DFT results

With PBE+D3(BJ), we obtain for In4SeS3 [R3m] an average electron effective mass of 0.11 m_0.